Calculated properties

1. Si4As3NO2 [P1]: hybrid DFT (HSE06) (remark: doubtful: the cell and its end members may not have kept one structure) energy relative to the composition-weighted average of Si2N2O and Si2As2O in their Cmc21 forms 115.5 meV/atom
2. (100) monoclinic AgW6 surface [C2/m, monoclinic], slab thickness = 9.4 Å: PET-OMat-S (machine-learned potential) specific surface energy 3.08 J/m²